Formula, Space group, Method, Atomic volume [Å^3/atom]
HfSnS₂Se₂, "P3m1, #156", rVV10, 25.1